[HSE06] 4H-SiC [P63mc], P on C's site next to a vacancy of C, 4H polytype, charge 0, spin 1/2, on the hexagonal site of C and the quasi-cubic site of C, about Cs symmetry, nucleus: Si with 4 C at 1.88 to 1.89 Å, 3.11 Å from the atom with the most spin, mean of 2 alike (remark: this charge is never the stable one; the isotropic part lacks core polarization): eigenvalue of A(²⁹Si) closest to zero = -8.92 MHz, ²⁹Si A-tensor principal component of second-largest magnitude = -8.99 MHz, ²⁹Si A-tensor eigenvalue of greatest magnitude = -11.2 MHz
[HSE06] Si, (C_{i} + In_{Si}) complex, charge 0, spin 1/2, about Cs symmetry, nucleus: Si with 4 Si at 2.32 to 2.36 Å, 3.36 Å from the atom with the most spin, mean of 2 alike (remark: sensitive to the k-mesh; the isotropic part lacks core polarization): eigenvalue of A(²⁹Si) closest to zero = -38.0 MHz, ²⁹Si A-tensor principal component of second-largest magnitude = -38.6 MHz, ²⁹Si A-tensor eigenvalue of greatest magnitude = -55.9 MHz